DFT results

Compound & Space group & Case & Method & Remark & Work function [eV] \\
\hline
Ag5Al3 & R3m & (11-20) surface, 4.4 Å film & DFT (r2SCAN) & doubtful: the cells may differ in a second way, such as a distortion that only some of them made, so their differences needn't come from the stated change & 4.37 \\
ZrTi$_{2}$V$_{2}$N$_{5}$ (110) surface & I4/mmm & 8.5 Å film & SG4 & - & 2.78 \\
SrPd$_{4}$Si$_{4}$ & - & (100) thin film, about 8 Å thick (on the ordered crystal's own axes) & DFT (r2SCAN) & - & 4.15 \\
Au$_{4}$Cu$_{5}$Zn (110) surface & C2/m & 11.2 Å film & r2SCAN+SOC & - & 4.75 \\